First-principles data

When SrCaS4 in C2/m is calculated with PBEsol+D3(BJ), the hole mass (harmonic mean over directions) is 0.532 m_e. We ran rev-vdW-DF2 on C$_{11}$H$_{8}$BrN$_{3}$O in #2 (at 4 GPa) and found that its hole mass (harmonic mean over directions) is 1.758 m_e. We ran DFT (LDA) on CIN in #160 (at 2 GPa) and found that its hole mass (harmonic mean over directions) is 2.051 m_e. We ran r2SCAN+rVV10 on Nb$_{9}$AsO$_{25}$ in #85 (+3% uniaxial strain along [110], other dimensions held) and found that its hole mass (harmonic mean over directions) is 3.479 m_e, its energy relative to the unstrained cell is 10.88 meV/atom and its uniaxial stress, positive in tension is 8.201 GPa.